Computed values

Crystal	System	Theory	Remark	a_iso(⁶⁷Zn) [MHz]	⁶⁷Zn hyperfine principal value (smallest in magnitude) [MHz]	Principal ⁶⁷Zn HFCC (middle in magnitude) [MHz]	Principal ⁶⁷Zn hyperfine coupling constant of largest magnitude [MHz]
amorphous Ga-Zn-O with Ga:Zn = 1:5	Zn atom (neighbours O at 1.88, 1.95, 1.97 and 2.08 Å; nearest metal Zn at 2.70 Å; 4.21 Å from the defect) at interstitial H (charge 0; as H on metal; nearest metals Zn at 1.8 Å, Zn at 1.8 Å, Zn at 2.6 Å, Zn at 2.7 Å and Zn at 3.1 Å)	r2SCAN	a learned potential made the glass; the structure isn't a minimum in HSE06; the isotropic part lacks core polarization; this form is never the stable one in HSE06	-8.5	-5.7	-9.5	-10.3
low-density amorphous structure of InGaZnO4 at 4.75 grams per cubic centimetre	Zn atom (neighbours O at 1.91, 1.98, 1.99 and 2.06 Å; nearest metal Ga at 2.85 Å; 4.54 Å from the defect) at an O vacancy (charge +1; the missing O was bonded to 3 In and 1 Ga; nearest metals In at 2.3 Å, Ga at 2.3 Å, In at 2.4 Å, In at 2.5 Å and In at 3.6 Å)	r2SCAN	not checked against measurements; a learned potential made the glass; the isotropic part lacks core polarization; this form is never the stable one in HSE06	6.7	5.8	6.2	8.0
amorphous In-Zn-O with In:Zn = 1:5	Zn atom (neighbours O at 1.95, 1.95, 1.97 and 2.00 Å; nearest metal Zn at 2.77 Å; 2.76 Å from the defect) at interstitial H (charge 0; as H on metal; nearest metals Zn at 1.7 Å, Zn at 1.7 Å, Zn at 2.6 Å, Zn at 2.8 Å and Zn at 2.9 Å)	HSE06 on r2SCAN geometries	a learned potential made the glass; the isotropic part lacks core polarization; this form is never the stable one in HSE06	-5.5	-5.3	-5.5	-5.8
amorphous Ga-Zn-O with Ga:Zn = 1:2	Zn atom (neighbours O at 1.96, 1.99, 2.01 and 2.04 Å; nearest metal Zn at 2.69 Å; 4.57 Å from the defect) at an O vacancy (charge +1; the missing O was bonded to 1 Ga and 2 Zn; nearest metals Zn at 1.4 Å, Ga at 1.8 Å, Zn at 3.0 Å, Zn at 3.3 Å and Ga at 3.4 Å)	LAK on r2SCAN geometries	not checked against measurements; a learned potential made the glass; the isotropic part lacks core polarization; this form is never the stable one in HSE06	20.3	19.5	19.7	21.5